Calculated properties

| compound | symmetry | system | functional | remark | result |
|---|---|---|---|---|---|
| sapphire (alumina) | - | Ge$_\text{Al}$-Hf$_\text{Al}$ pair, charge +1, spin 1/2, about C3 symmetry, nucleus: Al with 6 O at 1.83 to 2.05 Å, 2.92 Å from the atom with the most spin, mean of 3 alike | DD-PBE0 on HSE06 geometries | this charge is never the stable one | net spin on the atom (in its Voronoi cell) -0.001 electrons |
| cubic iridium (Ir) | Fm$\bar{3}$m | Ge randomly substituted for Ir, c = 2.9/100 per lattice site, no phonons, direction-averaged | PBEsol + Kubo-Greenwood | - | residual resistivity 12.4 μΩ cm; residual resistivity per defect concentration 4.3 μΩ cm per % of sites |
| adsorbate-free ($\bar{1}$11) face of monoclinic-phase HfO$_2$ | - | band of the symmetric Si-Cl stretch of Cl bonded to Si (mixed with the Si-Cl stretch of Cl bonded to Hf and Si; one mode per cell) at the reacting site after the step SiCl4 → SiCl3* + Cl*, cell area 1.3 nm² | GGA-PBEsol | the product may have lower forms | mean length of the stretching bonds 2.030 Å |
| O interstitial near the amorphous HfO$_2$/amorphous InGaZnO$_4$ interface | - | interface 2, 0.8 Å into a-HfO$_2$, bonds to 1 Hf + 1 In + 1 O (q = 0) and to 3 Hf + 1 In (q = -2) | HSE06 | one site in one model; this method missed its lab check | isotropic O-17 hyperfine coupling of the atom with the most spin (charge state -1) -66.7 MHz |
| monoclinic gallium oxide | - | Ti$_\text{Ga}$-v$_\text{O}$ pair, 6 O around the Ga site (mean 2.00 Å) and 4 Ga around the O site (mean 2.01 Å), M = 1 μ_B for charge +2, 0 μ_B for charge +1, charge +1 in its metastable form | HISS | one charge is never the lowest (negative U); it has rearranged away from the named sites; the pair isn't bound at some charges; the host also self-traps holes; such values missed their lab check | vertical emission energy if radiative (hole capture at charge +1) 1.87 eV |
| a 4-atom Mg cluster on bare wurtzite ZnO(10-10) | - | unreacted with the surface | rev-vdW-DF2 | the same calculation in r2SCAN+rVV10 missed its lab check; rests on an intact structure that is metastable against reacting with the surface; the flat form isn't level | energy of the heaped or upright form less the flat-lying form 0.21 eV |
| Cd-doped AlAs (F-43m, 6.8×10²⁰ cm⁻³, 3.12% of Al sites substituted) | - | periodically repeated neutral dopants, lattice constants fixed at the undoped r2SCAN values, no SOC | LAK on r²SCAN geometries | not checked against measurements | dopant scattering potential for holes (rms matrix element times cell volume, between states 0.55 Å⁻¹ apart and 0.17 eV from the band edge) 110 eV Å³ |
| indium zinc oxide (amorphous, 5 In per 1 Zn) | - | In atom (bonded to 6 O; 3.92 Å from the defect) at an O vacancy (charge 0; the missing O was bonded to 3 In; nearest metals In at 1.7 Å, In at 1.8 Å, In at 2.1 Å, In at 3.5 Å and In at 3.8 Å) | LAK on r²SCAN geometries | such values missed their lab check, which had only other elements; a learned potential made the glass; it may ionize in a larger cell | quadrupole coupling C_Q of ¹¹⁵In 184 MHz |
| surface reaction SiH$_3$SiH$_2$SiH$_2$* → SiH$_2$SiH$_2$* + SiH$_3$* on the Si termination of HfSi(210) indexed with b < c < a | - | - | harmonic transition-state theory on rev-vdW-DF2 | this method missed its lab check on barriers; no saddle was found on the path | log10 of the backward rate constant in s⁻¹ (300 °C, per site at unit coverages) 7.2 |
| Si diffusion along the Σ17 (530)[001] symmetric tilt grain boundary in bcc W | - | - | RPBE | the same calculation in r2SCAN missed its lab check | migration barrier of the pair of substitutional Si and a vacancy on W sites (along [3-50]) 1.93 eV; migration barrier of the Si interstitial or interstitialcy (along [001]) 1.95 eV; migration barrier of the Si interstitial or interstitialcy (along [3-50]) 3.03 eV |
| Co_i in amorphous Zr$_2$Al$_2$O$_7$ | - | charge q = 0, average of all cells | r²SCAN+rVV10 on r²SCAN geometries | not checked against measurements; a learned potential made the glass; charge or spin leaves the guest in some cells; a lower path may be missing | barrier to migrate 10 Å from its lowest site 1.96 eV |
| bixbyite lanthanum oxide | - | Ta$_\text{i}$ center | r²SCAN with HSE06 band edges | a lower state may be missing | highest stable charge 5 e; lowest stable charge -1 e |